At the LAK on r2SCAN geometries level, an O atom (bonded to 4 In; 3.20 Å from the defect) at an O vacancy holding two H (charge +2; as one H on metal and a hydroxyl; the missing O was bonded to 2 In and 1 Zn; nearest metals Zn at 1.9 Å, In at 2.3 Å, In at 2.5 Å, Zn at 2.7 Å and In at 3.4 Å) in amorphous In-Zn oxide (In:Zn = 5:1) (remark: such values missed their lab check; a learned potential made the glass) shows a ¹⁷O C_Q of 2.30 MHz. At the LAK on r2SCAN geometries level, an O atom (bonded to 4 In; 3.26 Å from the defect) at interstitial H (charge -1; as H on metal; nearest metals In at 1.8 Å, In at 2.1 Å, In at 3.1 Å, Ga at 3.3 Å and Ga at 3.3 Å) in amorphous indium-gallium oxide (1:1 In:Ga) (remark: such values missed their lab check; a learned potential made the glass; usually not the lowest form at this charge; includes a lasting rearrangement of the glass) shows a ¹⁷O C_Q of 1.95 MHz. According to r²SCAN, an O atom (bonded to 1 Ga and 2 Zn; 3.06 Å from the defect) at interstitial H (charge -1; as a hydroxyl; nearest metals Ga at 2.3 Å, Zn at 2.4 Å, In at 2.9 Å, Zn at 3.1 Å and In at 3.3 Å) in amorphous In-Ga-Zn oxide (In:Ga:Zn = 2:1:2) (remark: such values missed their lab check; a learned potential made the glass; the structure isn't a minimum in HSE06; metals trap two of the electrons, and in HSE06 such forms are almost never as stable as charge +1; includes a lasting rearrangement of the glass) has a ¹⁷O C_Q of 3.98 MHz and an EFG asymmetry parameter η of 0.50. At the LAK on r2SCAN geometries level, an O atom (bonded to 1 In and 3 Zn; 3.09 Å from the defect) at an O vacancy holding one H (charge -1; as H on metal; the missing O was bonded to 4 Zn; nearest metals Zn at 1.6 Å, Zn at 1.6 Å, Zn at 1.8 Å, Zn at 2.1 Å and Zn at 3.3 Å) in amorphous indium-zinc oxide (1:2 In:Zn) (remark: such values missed their lab check; a learned potential made the glass; it may ionize in a larger cell; metals trap two of the electrons, and in HSE06 such forms are almost never as stable as charge +1) shows a ¹⁷O C_Q of 3.37 MHz.